{"formula": "TiVMn2S8", "sg": "P-1, triclinic", "xc": "HSE06", "remark": "doubtful: it includes the strain energy of another functional's geometry", "enthalpy of mixing ΔH_mix from the C2/m end members TiMnS4 and VMnS4 [meV/atom]": -3.509}